Sc2Ni2In in P4/mbm, No. 127, compare: mixture | RPBE against the same mixture relaxed again | energy in RPBE above the mixture of its competing phases: -3 meV per atom
AgMg2AlS4 in I-42m | G0W0 with spin-orbit coupling | calculated band gap: 4.07 eV
LiSrP in P6_3/mmc, No. 194 | r2SCAN+rVV10 | net magnetic moment: 0.00 μB per atom
RhSn7W8O32 (001) in C2, No. 5 | DFT-r2SCAN | surface energy: 0.47 J/m²
Pb2InI5 in I4/mcm, (112) surface | r2SCAN+rVV10 | surface energy: 0.24 J/m²
Zr13Zn2 in P-1, No. 2 | DFT-r2SCAN | formation energy: -0.04 eV per atom
Co2Al in P4/mmm, No. 123 | DFT-r2SCAN | shear modulus: 111 GPa | Young's modulus: 277 GPa
Mg4TeSe2S in P-4m2, No. 115, substitutional Sb impurity at the Te site (Sb(Te)) | the study of a defect (r2SCAN+rVV10, against HSE06's band edges) | defect's formation energy in mid-gap, under the growth that favours it: 1.13 eV